## VOCl (vanadium(III) oxychloride), 2D sheet, +2% biaxial strain in its plane
HSE06 results
remark: doubtful: this k-mesh is coarse for a metal
IP: 7.3 eV

## Bi2GeTe4, 2D sheet
PBE results
remark: doubtful
IP: 5.3 eV